Calculated properties

Si: silicon with 1 Pt and 3 H added, in charge state +1, structure 78a3d4 by PBEsol → energy change from the start -0.07 eV